Calculated properties

| crystal | space group | system | functional | remark | formation energy [eV] |
|---|---|---|---|---|---|
| V15Al | Pm-3m, no. 221 | neutral Va_V center (site 1 of 4), 32-site supercell, μ_Al at the Al-rich limit | PET-OMAD-S (machine-learned potential) | - | 2.29 |
| Fe4PtPd3 | Cmmm, no. 65 | neutral Vac_Pd center (site 1 of 3), supercell size: 32 atoms, reference: pure elements | r2SCAN meta-GGA | - | 2.12 |
| CdSnO2 | P1, no. 1 | neutral Vac_Sn center (site 1 of 3), supercell size: 24 atoms, reference: pure elements | PBEsol+D3 | - | 5.90 |
| Cr3Mn3O8 | C2/m, no. 12 | neutral Vac_Mn center (4-fold site), supercell size: 28 atoms, reference: pure elements | r2SCAN meta-GGA | not the ground state | 3.05 |